formula; space group; functional; remark; result; measured
ZrS3 on TeO2; -; r2SCAN+rVV10; -; "interlayer binding energy per unit area 15.4 meV/Å^2; vertical distance between the layers 3.09 angstrom; interfacial dipole -0.0130 eV"; -
orthorhombic Au2O3(110) deposited on cubic Ge(100); -; r2SCAN+rVV10 with HSE06 band edges; -; "valence band discontinuity ΔE_v (positive if higher in Au2O3) -1.18 eV; conduction band discontinuity ΔE_c (positive if higher in Au2O3) 0.649 eV"; -
Ta2Se/ML ZrSe2 contact; -; r2SCAN+rVV10 with HSE06 band edges; this method failed a lab check: a barrier's change between two contacts, against spectra; "barrier height Φ_Bn 0.205 eV; barrier height Φ_Bp 0.837 eV"; -
SrCdAsF; P4/nmm, No. 129; HSE06; or more; HSE06 hole effective mass along the heaviest direction 50 m0; -
Ta4NiP; I422, No. 97; r2SCAN; -; volume per atom 15.4 Å³ per atom; -
In2Se3-tet/PtSe2 heterobilayer; -; r2SCAN+rVV10; -; "interlayer binding energy per unit area 13.1 meV/Å^2; vertical distance between the layers 3.45 angstrom; interfacial dipole -0.0560 eV"; -
NaCl-type KH(100) deposited on rhombohedral LaCuO2(01-12); -; r2SCAN+rVV10 with HSE06 band edges; -; "valence band discontinuity ΔE_v (positive if higher in KH) -0.233 eV; conduction band discontinuity ΔE_c (positive if higher in KH) 0.457 eV"; -
P63/mmc Ho(0001) on Fm-3m BaSe(100); -; r2SCAN+rVV10; this method failed a lab check: work of separation; work of separation (WoS) 0.931 J m⁻²; -
orthorhombic Nb2B3(010) on top of hexagonal AlN(11-20), fit 2; -; r2SCAN+rVV10; this method failed a lab check: work of separation; work of separation (WoS) 2.57 J m⁻²; -
antimony trioxide; R-3c, No. 167; r2SCAN; -; formation energy from the elements -1.31 eV atom⁻¹; Sb2O3 (phase not stated): formation enthalpy -168.4 kcal/mol (298 K)
Sc/Ge(001) interface; -; r2SCAN; -; interfacial energy γ -3.70 J m⁻²; -
Pnma PrScO3(101) on Cmc21 SrBi2Ta2O9(100); -; r2SCAN+rVV10; -; minimum interfacial distance 2.10 angstrom; -
cubic CeO2(110) deposited on cubic SiGe(110); -; r2SCAN+rVV10 with HSE06 band edges; -; "valence band discontinuity ΔE_v (positive if higher in CeO2) -2.59 eV; conduction band discontinuity ΔE_c (positive if higher in CeO2) -0.124 eV"; -
cubic PbSe(100) on top of tetragonal BaS3(001); -; r2SCAN+rVV10; -; "work of separation (WoS) 0.285 J m⁻²; minimum interfacial distance 3.17 angstrom; interfacial dipole -0.0677 eV"; -
Ba2TiO4; P6222; G0W0 with spin-orbit coupling; -; calculated E_gap 4.93 eV; -
orthorhombic LaYO3(001) deposited on tetragonal GeO2(110), fit 2; -; r2SCAN+rVV10 with HSE06 band edges; -; "valence band discontinuity ΔE_v (positive if higher in LaYO3) -0.135 eV; conduction band discontinuity ΔE_c (positive if higher in LaYO3) 2.47 eV"; -